Calculations on SnMo₂S₆ in P3̄m1 with r²SCAN+rVV10 yield a ΔEf of -0.6 eV/atom.
Calculations on Ca₄Zn₂N₂BiSb in P4/mmm (+3% shear strain between [001] and [110]) with MACE-MPA-0 (machine-learned potential) yield a strain energy Es of 2.568 meV per atom and a shear stress of 1.308 GPa.
With PET-OMat-S (machine-learned potential), we obtain for GaPd₆Zr in Cmmm (Cmmm order) a B0 of 153 GPa.
With HSE06, we obtain for GaHgLa in P6₃/mmc a calculated band gap Eg of 0.0 eV.
With r2SCAN, we obtain for AlIn₆P₅Sb₂ in R3m a unit cell dimension a of 4.254 Å, a cell length c of 73.61 Å, a density ρ of 4.813 g/cm^3, an average nearest-neighbor distance ⟨dNN⟩ of 2.575 Å, a shortest Sb–neighbor distance in the first coordination shell of 2.655 Å and a maximum first-shell Sb–neighbour separation r_max of 2.822 Å.
Calculations on ZnHgO₂ in R3̄m with WC yield a calculated minimum direct band gap of 0.804 eV.
With PBEsol, we obtain for La₄PSe₃ in I4/mmm (+2.25% biaxial strain in the (001) plane) a V/N of 28 Å3/atom.
With mBEEF, we obtain for TaZrCrC₃ in Imm2 an average DOS within approximately ±0.2 eV of the Fermi level of 0.230 states/eV per atom, a DOS spin polarization near EF of 33.83 % and a maximum atom-resolved spin moment of 2.662 Bohr magnetons.